DFT results

O vacancy occupied by two H in amorphous In-Ga oxide with In:Ga = 1:1 by DD-PBE0 (remark: a learned potential made the glass; not checked against measurements) → standard deviation over sites of the lowest single-jump migration barrier (two metal–H to one metal–H plus OH, charge 0) 0.15 eV, lowest single-hop barrier, standard deviation over sites (q = 0, H moves among the metals) 0.61 eV
an O vacancy in amorphous Ga-Zn oxide (Ga:Zn = 1:1) by HSE06 hybrid DFT (remark: a learned potential made the glass; not checked against measurements) → σ of the lowest one-hop vacancy barrier over sites, charge +2 0.38 eV
interstitial hydrogen in amorphous indium gallium zinc oxide (In:Ga:Zn = 2:1:3) by r2SCAN meta-GGA (remark: a learned potential made the glass; not checked against measurements; in r2SCAN it would probably ionise first at some sites) → lowest single-hop barrier, standard deviation over sites (q = -1, H moves among the metals) 0.27 eV
O vacancy occupied by two H in amorphous Ga-Zn oxide with Ga:Zn = 2:1 by HISS (remark: a learned potential made the glass; not checked against measurements) → lowest single-hop barrier, standard deviation over sites (q = 0, H moves among the metals) 0.43 eV, site-to-site standard deviation of the minimum single-hop activation energy for 2 M–H → H2 (q = 0) 0.35 eV, standard deviation over sites of the lowest single-jump migration barrier (two metal–H to one metal–H plus OH, charge 0) 0.42 eV
interstitial hydrogen in amorphous indium gallium zinc oxide (In:Ga:Zn = 2:3:1) by HSE06 hybrid DFT (remark: a learned potential made the glass; not checked against measurements; in r2SCAN it would probably ionise first at some sites) → lowest single-hop barrier, standard deviation over sites (q = -1, H moves among the metals) 0.36 eV
hydrogen-occupied oxygen vacancy (one H) in a-In-Ga-Zn-O, metal atomic ratio In:Ga:Zn = 3:1:1 by HSE06 hybrid DFT (remark: a learned potential made the glass; not checked against measurements; in r2SCAN it would probably ionise first at some sites) → std. dev. over sites of the lowest single-hop barrier, H from metal to hydroxyl, charge +1 0.38 eV, lowest single-hop barrier, standard deviation over sites (q = +1, H moves among the metals) 0.65 eV
amorphous InGaZnO4 containing an H_i defect by HISS (remark: a learned potential made the glass; not checked against measurements; only 19 of 64 sites gave a value; in r2SCAN it would probably ionise first at some sites; a larger cell would probably lower r2SCAN's barrier at most sites) → std. dev. over sites of the lowest single-hop barrier, H from metal to hydroxyl, charge -1 0.47 eV
oxygen vacancy in amorphous Ga–Zn–O (Ga:Zn = 5:1) by HSE06 (relaxed in HSE06) (remark: a learned potential made the glass; not checked against measurements) → σ of the lowest one-hop vacancy barrier over sites, charge +2 0.44 eV